DFT results

Al4Pb in I4/m
functional: LDA
electronic density of states near the Fermi level (within about 0.2 eV): 0.438 states/eV per atom

trigonal HgAsP in P3m1, #156
functional: r2SCAN+D3(BJ)
mean atomic volume: 25.0 Å³ per atom

YRhIn2 in Cmcm, -0.8% biaxial strain in the (100) plane
functional: r2SCAN+SOC
calculated bandgap: 0.00 eV

WMoTe4 in R3m
functional: r2SCAN+rVV10
crystallographic density D_x: 8.455 g cm⁻³
mean distance to the closest neighbouring atom: 2.722 angstrom
a-axis length: 3.545 angstrom
unit-cell parameter c: 42.79 angstrom
⟨d⟩ from the Te site to its 3 NNs: 2.722 angstrom

hexagonal La2PdCuGe2 in P-6m2, #187, at 1.5 GPa
functional: PBEsol
mean atomic volume: 21.5 Å³ per atom

cubic La3SnO in Pm-3m, #221
functional: HSE06
electronic density of states near the Fermi level (within about 0.2 eV): 0.760 states/eV per atom

hexagonal Ta2BP in P63/mmc, #194
functional: HSE06
mean atomic volume: 13.9 Å³ per atom

monoclinic CsK2In2I5 in C2/m, #12
functional: PBEsol
crystallographic density D_x: 4.061 g cm⁻³
mean distance to the closest neighbouring atom: 3.454 angstrom
a-axis length: 16.54 angstrom
lattice parameter b: 5.000 angstrom
unit-cell parameter c: 12.18 angstrom
lattice parameter β (conventional cell): 119.2 °